DFT results

Crystal & Symmetry & Theory & Lowest zone-center optical phonon frequency (negative if imaginary) [cm⁻¹] \\
\hline
In$_2$TeMoO$_8$ & Cmmm & DFT (PBEsol) & -370.1 \\
intermetallic Fe$_2$Ni$_5$ & C2/m & MACE-MPA-0 (machine-learned potential) & 116.2 \\
intermetallic Rh$_4$Ni$_5$ & I4/mmm & SevenNet-0 (machine-learned potential) & 108.8 \\
intermetallic CoCu$_2$Al$_4$ & Cm & MACE-MPA-0 (machine-learned potential) & 89.36 \\
SrCuAsF & P4/nmm & PET-MAD-S 1.6 (machine-learned potential) & 75.67 \\
scandium nickel gallium germanide Sc$_4$Ni$_2$GaGe$_4$ & C2/m & SevenNet-0 (machine-learned potential) & 51.80 \\
calcium palladium platinum germanide CaPdPtGe$_2$ & P4/nmm & DFT (PBEsol) & 48.53 \\
hafnium titanium silicide Hf$_2$TiSi$_2$ & P4/mbm & SevenNet-0 (machine-learned potential) & 65.09 \\